First-principles data

PdAuAg, (100) film, thickness t ≈ 9 Å (ordered-cell indices) | GGA-PBEsol | lattice constant a: 4.897 Å | cell parameter along the b axis: 8.479 Å | average nearest-neighbour interatomic distance: 2.778 Å | vertical distance between the top and bottom atoms: 7.058 Å
MoPt5(010) surface (Cmmm, #65), d_slab = 11.8 Å | GGA-PBEsol | workfunction: 5.32 eV
GaFeN2 (P-4m2) | vdW-DF3-opt2 | volume per atom: 10.6 Å³ per atom
PdCuGa, (100) film, film thickness ~8 Å | GGA-PBEsol | calculated band gap: 0.00 eV
Heusler Co2FeSi, zinc on the iron site, 1 of 8 replaced | LDA | density of states within about 0.4 eV of the Fermi energy: 1.136 states/eV per atom | degree of spin polarisation around EF: -60.81 % | net spin magnetisation per cell: 35.04 μ_B | largest local magnetic moment (spin contribution): 2.574 μ_B
Sc3Zn4Si2(10-10) surface (P-62m, #189), d_slab = 16.7 Å | HSE06 (remark: doubtful: it includes the strain energy of another functional's geometry) | surface formation energy: 1.57 J/m²
SrInClBr2 (P21/m, #11), neutral chlorine vacancy, 30-site supercell | GGA-PBEsol (remark: doubtful: a label or description may not fit the structure that was computed) | largest local magnetic moment (spin contribution): 0.164 μ_B
PtAuB2 (F222, #22) | MVS (remark: doubtful) | imaginary refractive index (589 nm): 1.768
CaHOF(100) surface (Pmn21, #31), d_slab = 10.6 Å | r2SCAN+rVV10 | ionization potential: 6.06 eV
Mg6Se2STe3 (P31m, #157) | GGA-PBEsol | B0: 42 GPa
CoNiSi(001) surface (Pnma, #62), d_slab = 10.5 Å | HSE06 | workfunction: 4.69 eV
MgHgZn6SeSTe6 (Cm, #8) | GGA-PBEsol | harmonic mean of the directional hole effective masses: 0.192 m₀ | formation energy referenced to the Cm phases of Mg2Zn6SeSTe6 and Hg2Zn6SeSTe6: -2.189 meV per atom
MgCd2ZnTe4 (Cm, #8) | LDA (remark: doubtful: it includes the strain energy of another functional's geometry) | formation energy per atom: -0.47 eV per atom
Ti8Ru6CuAg (Fmm2, #42) | GGA-PBEsol | formation energy per atom: -0.50 eV per atom
Y5SbBi4 (I4/m, #87) | OFR2 | density of states within about 0.2 eV of the Fermi energy: 0.130 states/eV per atom
AgIn5(010) surface (Cmmm, #65), d_slab = 19.6 Å | HSE06 | workfunction: 4.10 eV
InAl4P3As2 (Imm2) | r²SCAN | volume per atom: 22.4 Å³ per atom
PdAu3Sn6 (P21/c, #14) | GGA-PBEsol | minimum distance between any two atoms: 2.679 Å
ordered In0.75Al0.25N (Pm, #6), titanium on the aluminum site (site 1 of 2), 1 of 4 replaced | SG4 | calculated width of the largest electronic gap close to EF: 0.209 eV | calculated energy gap between occupied and unoccupied states: 0.000 eV
Ti2WB2 (P4/mbm, #127) | r²SCAN | volume per atom: 11.5 Å³ per atom
La2Pt3InGe4 (P-4m2), neutral La-on-Pt antisite (4-fold site), 30-atom cell, from the pure elements | PET-OMAD-S (machine-learned potential) (remark: doubtful: the cell, or its vacuum, may be too small for this result) | ΔEf: 1.47 eV
Au5In2 (C2/c), (001) surface, 15.0 Å film | HSE06 | calculated band gap: 0.00 eV
HfZr2PdNiCuAl3 (Pm) | GGA-PBEsol | volume per atom: 16.3 Å³ per atom
UNiSn (F-43m, #216) | r²SCAN | density of states within about 0.4 eV of the Fermi energy: 1.481 states/eV per atom | degree of spin polarisation around EF: 90.32 % | largest local magnetic moment (spin contribution): 1.929 μ_B